Calculated properties

thermal ALD, film: CoSi2, starting surface: CoSi2(111), Si-terminated, pulse sequence: Co2(CO)8, SiHCl3, H2, doses: 10 Pa for 2 s then 100 Pa for 10 s then 100 Pa for 10 s, with 5 s purges
functional: a mean-field microkinetic model on RPBE//rev-vdW-DF2 (worse than guessing on published processes)
remark: this model missed its lab check; growth from the precursor alone may be false; the model has no sink for the precursor's carbon, so any that stays limits growth; self-limited growth, off the film's composition; not yet steady
net Co gain per ALD cycle at a substrate temperature of 300 °C: 0.50 atoms/nm²
net Si gain per ALD cycle at a substrate temperature of 300 °C: 0.00 atoms/nm²